Computed values

With PBE+D3(BJ), we obtain for a sheet of tetradymite-type Sb2SeTe2 in R-3m (1 layer) a CBM depth below vacuum of 4.2 eV.